Computed values

Compound & Symmetry & Functional & Wire-grid polarizer extinction ratio at 248 nm [dB] & Optical transmission through the wire-grid polarizer (WGP) at 248 nm [%] \\
\hline
MgTi₂Te₄ & C2/m & Meep, on r²SCAN & 28.0 & 44 \\
δ-AuSn & P6₃/mmc & Meep, on r²SCAN & 13.3 & 39 \\
Sr₈Bi₁₀O₂₇ & R3̄ & Meep, on r²SCAN with the gap of HSE06 & 16.1 & 54 \\
Ba₂AgTeO₆ & I4/m & Meep, on r²SCAN with the gap of HSE06 & 6.5 & 73 \\
PuPb₂ & I4₁/amd & Meep, on r²SCAN & 23.7 & 48 \\
BiMn2O5 & Pbam & Meep, on r²SCAN with the gap of HSE06 & 30.9 & 43 \\
SnIrTe & P21/c & Meep, on r²SCAN+rVV10 with the gap of HSE06 & 34.6 & 48 \\
RbPb2Sn2 & I4/mmm & Meep, on r²SCAN+rVV10 & 18.3 & 47 \\